Computed values

Compound	Symmetry	System	Method	Remark	Energy relative to the Pmm2 structure [meV/atom]
MgZnO₂	R3̄m	-	r2SCAN+D3(BJ)	doubtful: it includes the strain energy of another functional's geometry	-44.58
Pb2ZrTiO6	Pmm2	started as Pm	GGA-PBEsol	-	-0.01
tantalum(V) oxide	Pmmn	-	SevenNet-0 (machine-learned potential)	doubtful	-40.85
Ta2S5	Pbam	-	GGA-PBE	-	-57.79